Simulation summary

At the PET-OMat-S (machine-learned potential) level, a (001) slab of ReTe₂ (rhenium telluride) (Pa3̄) (t_film = 13.1 Å) shows a surface energy of 0.41 J/m².
According to SOGGA, the (110) surface of CaZnIn4 (Cmcm) (13.0 Å film) (remark: doubtful: it includes the strain energy of another functional's geometry) has a surface energy of 0.71 J/m².
At the SevenNet-l3i5 (machine-learned potential) level, a (100) slab of BaZnO₂ (barium zinc oxide) (Pna2₁) (t_film = 9.5 Å) shows a surface energy of 0.33 J/m².
At the HSE06 level, a (101̄0) slab of Mg-Mn-Pd compound Mg₂MnPd₃ (P3̄m1) (t_film = 11.4 Å) (remark: not the ground state; doubtful: it includes the strain energy of another functional's geometry) shows a surface energy of 1.33 J/m².
According to PBEsol, a (100) slab of Cd₅S₃Te₂ (Imm2) (t_film = 6.5 Å) has a surface energy of 0.35 J/m².
At the HSE06 level, a (110) slab of Y₂AgSe (yttrium silver selenide) (Cmcm) (t_film = 7.8 Å) (remark: doubtful: it includes the strain energy of another functional's geometry) shows a surface energy of 1.14 J/m².
According to TM, a (100) slab of Mg-In compound Mg₅In (Amm2) (t_film = 4.8 Å) (remark: doubtful: it includes the strain energy of another functional's geometry) has a surface energy of 0.94 J/m².
At the BEEF-vdW level, the (10-10) surface of YbPdPb (P-62m) (13.5 Å film) (remark: doubtful: it includes the strain energy of another functional's geometry) shows a surface energy of 0.80 J/m².
At the r²SCAN+SOC level, a (100) slab of Pt-Zn-Ga compound Pt₂ZnGa₂ (P4/mbm) (t_film = 3.5 Å) (remark: doubtful: it includes the strain energy of another functional's geometry) shows a surface energy of 1.48 J/m².
At the vdW-DF-C09 level, a (100) slab of Zn₃Sr₂As₂O₂ (I4/mmm) (t_film = 8.1 Å) (remark: doubtful: it includes the strain energy of another functional's geometry) shows a surface energy of 1.23 J/m².
At the PET-OMAD-S (machine-learned potential) level, the (100) surface of HfGeS (P4/nmm) (5.4 Å film) shows a surface energy of 1.50 J/m².
According to SOGGA, a (112̄0) slab of Ti₄Mg₂CN (P3̄m1) (t_film = 7.6 Å) (remark: doubtful: it includes the strain energy of another functional's geometry) has a surface energy of 2.21 J/m².
According to PBEsol, the (010) surface of Sr2ZrO4 (Pbam) (15.3 Å film) has a surface energy of 1.16 J/m².
At the PBEsol level, the (11-20) surface of SnHgS2 (P-3m1) (9.1 Å film) shows a surface energy of 0.41 J/m².
At the r2SCAN level, a (0001) slab of Cu-Sn compound Cu₃Sn (P6₃/mmc) (t_film = 8.5 Å) shows a surface energy of 1.02 J/m².
According to PBEsol, a (112̄0) slab of Zn₂Ca₂SiGe (P6̄m2) (t_film = 6.3 Å) has a surface energy of 1.26 J/m².
At the PET-MAD-S 1.6 (machine-learned potential) level, a (110) slab of NaAlF₄ (sodium aluminum fluoride) (Cmcm) (t_film = 3.5 Å) shows a surface energy of 0.59 J/m².
At the N12 level, a (010) slab of Cu₂CdIn₂Se₅ (copper cadmium indium selenide) (Cm) (t_film = 4.1 Å) (remark: doubtful: it includes the strain energy of another functional's geometry) shows a surface energy of 0.22 J/m².
According to vdW-DF2, a (100) slab of Sc-Co compound Sc₅Co (C2/m) (t_film = 10.1 Å) (remark: doubtful: it includes the strain energy of another functional's geometry) has a surface energy of 1.00 J/m².
According to HISS, the (110) surface of rock-salt SrS (Fm-3m) (8.4 Å film) (remark: doubtful: it includes the strain energy of another functional's geometry) has a surface energy of 0.89 J/m².
At the LDA level, a (110) slab of Mn-Ag-Zn compound MnAgZn (P4/nmm) (t_film = 5.9 Å) (remark: doubtful: it includes the strain energy of another functional's geometry) shows a surface energy of 1.85 J/m².
At the r2SCAN level, a (112̄0) slab of Sc₃O (scandium oxide) (P6₃22) (t_film = 11.1 Å) shows a surface energy of 1.55 J/m².
At the PBEsol level, a (100) slab of Ba-Sr-Ca compound Ba₄Sr₄Ca₅ (I4/m) (t_film = 7.4 Å) shows a surface energy of 0.41 J/m².
According to rMS-RPBEl, a (110) slab of USb (uranium antimonide) (Fm3̄m) (t_film = 8.6 Å) (remark: doubtful: it includes the strain energy of another functional's geometry) has a surface energy of 1.07 J/m².